Calculated properties

Compound, Symmetry, Theory, Remark, Formation energy [eV per atom]
Sr₂AsPS₆, R3, RPA@r2SCAN, doubtful: it includes the strain energy of another functional's geometry, -1.19